Calculations on a neutral tellurium vacancy (V_Te) (site 5 of 5) in a sheet of In₂Ga₄Te₅Se (pure-element reservoirs, 36-atom supercell) with HSE06 hybrid DFT yield an E_f of 2.53 eV.
With DFT (PBEsol), we obtain for a neutral krypton interstitial (Krᵢ) in Cs₃YF₆ [P1̄] (pure-element reservoirs, 30-atom supercell) an E_f of 1.17 eV.
With r2SCAN+D3(BJ), we obtain for a neutral hydrogen interstitial (Hᵢ) in Ga₈Te₄SeS₃ [Pm] (pure-element reservoirs, 32-atom supercell) an E_f of 1.38 eV.
Calculations on a neutral iodine vacancy (V_I) (site 2 of 2) in KNa₂ScI₆ [R3] (pure-element reservoirs, 30-atom supercell) with DFT (PBEsol) yield an E_f of 2.84 eV.